Calculated properties

According to HSE12s, Zn substituting for Ni (site 2 of 3) in MnFe3PtNi3 [#44] (16.7% Zn substitution) has a density of states N(E) averaged over approximately EF ± 0.4 eV of 0.297 states/eV per atom, a spin polarisation near the Fermi level of -25.48 %, a net μ_spin per cell of 32.06 μB and a maximum spin magnetic moment on a single atom of 4.032 μB.

According to PBEsol, Mg substituting for Mo in δ1-molybdenum mononitride (1 out of 27) has a density of states N(E) averaged over approximately EF ± 0.4 eV of 0.513 states/eV per atom.